DFT results

Q: What does r²SCAN on HSE06 geometries give for Bi on Si's site in diamond cubic Si [Fd-3m] (charge 0, spin 1/2, about Td symmetry, nucleus: Si with 4 Si at 2.36 Å, 4.48 Å from the atom with the most spin, mean of 6 alike) (remark: the cell is far too small for this state; the isotropic part lacks core polarization)?
A: The isotropic ²⁹Si hyperfine parameter A$_{iso}$ is -24.4 MHz and the anisotropic part b of the silicon-29 hyperfine interaction (where A∥ = a + 2b) is 0.12 MHz.

Q: What does HSE give for the (V$_\text{C}$–P$_\text{Si}$) defect complex in zinc blende SiC (3C polytype, charge +2, spin 1/2, about C3v symmetry, nucleus: Si with 4 C at 1.87 to 1.91 Å, 3.03 Å from the atom with the most spin, mean of 3 alike) (remark: the isotropic part lacks core polarization)?
A: The isotropic ²⁹Si hyperfine parameter A$_{iso}$ is -19.0 MHz and the anisotropic part b of the silicon-29 hyperfine interaction (where A∥ = a + 2b) is -3.23 MHz.